DFT results

Compound & Symmetry & Case & Functional & Remark & Result & experiment \\
\hline
Pt2Co2SiGe3 & Pm & - & AM05 & doubtful: it includes the strain energy of another functional's geometry & formation energy -0.5 eV per atom & - \\
MgMn2O4 & Fddd & - & DFT (PBE) & - & total magnetic moment per atom 0.0 Bohr magnetons per atom & MgMn2O4 (phase not stated): saturation moment per atom 0.029 μB (4.2 K, approximate) \\
MgS$_3$ & P$\bar{4}$2$_1$m & - & WC & - & second-order elastic constant C$_{44}$ -4.42 GPa & - \\
ZnCo2Te4 & Fd-3m & - & PET-OMat-S (machine-learned potential) & - & lowest optical phonon frequency at Γ (imaginary shown as negative) 74.71 cm^-1 & - \\
costibite CoSbS & - & ε$_{biax}$ = -3% in the (100) plane & DFT (PBEsol) & - & strain energy E$_s$ 26.52 meV/atom; average in-plane stress (tensile positive) -8.968 GPa & - \\
AsI$_3$ & R$\bar{3}$ & at p = 4 GPa & r²SCAN+D3(BJ) & - & electron band mass 0.37 m_e & - \\
LaPd$_2$Sb$_2$ & P4/nmm & (100) in-plane biaxial strain of +1%, no out-of-plane cell relaxation & optB88-vdW & - & density of states within about 0.2 eV of the Fermi energy 0.399 states/eV per atom; strain energy E$_s$ 2.695 meV/atom; average in-plane stress (tensile positive) 1.767 GPa & - \\
B2 RuSi & - & - & SevenNet-0 (machine-learned potential) & without LO-TO splitting & top zone-centre optical mode 265 cm^-1 & - \\
Mg$_3$Zn$_5$O$_8$ & Pm & - & DFT (r2SCAN) & - & d$_{min}$(O–first shell) 1.955 Å; longest O bond length in the first coordination shell 1.990 Å & - \\
CdZnO2 & P3m1 & +1.5% biaxial strain in the (0001) plane & revPBE & - & strain energy E$_s$ 3.051 meV/atom; average in-plane stress (tensile positive) 1.963 GPa & - \\
MoNbTi$_2$O$_8$ & C2/m & - & DFT (PBEsol) & - & total magnetic moment per atom 0.2 Bohr magnetons per atom & - \\
β-ZrNCl & - & (0001) in-plane biaxial strain of -4.5%, no out-of-plane cell relaxation & DFT (LDA) & - & electron band mass 0.72 m_e & - \\
Sc3AlGaN5 & Imm2 & - & WC & - & computed band-gap energy 0.8 eV & - \\
CO2 & P6422 & - & PW91 & - & ΔE (vs. P41212 phase) 249.8 meV/atom & - \\
TiO$_2$ & R$\bar{3}$m & - & GLLB-SC & doubtful & directionally averaged hole effective mass (harmonic mean) 1.705 m_e & TiO2 (anatase, I41/amd): hole mass 0.8 m_e (298 K) \\
NiAl5 & P4/mmm & - & MACE-MPA-0 (machine-learned potential) & - & Hill shear modulus 33.62 GPa; polycrystalline Young's modulus (Hill) 90.74 GPa; second-order elastic constant C$_{11}$ 146.0 GPa; second-order elastic constant C$_{12}$ 86.82 GPa; second-order elastic constant C$_{13}$ 77.13 GPa; second-order elastic constant C$_{33}$ 132.9 GPa & - \\